crystal  method  remark  C–I distance in the product (broken bond) [Å]  MBO(C···I) for the cleaved bond in the product  product Rh-C bond length (bond formed by the reaction) [Å]  Mayer bond index for the Rh-C bond formed in the product  product Rh-I bond length (bond formed by the reaction) [Å]  Mayer bond index for the Rh-I bond formed in the product
formation of Rh(C2H5)Cl3I from RhCl3 and CH3CH2I by gas-phase oxidative addition  ωB97X-D3(BJ)  a species has a lower, rearranged form  3.39  0.00  2.05  0.95  2.62  0.68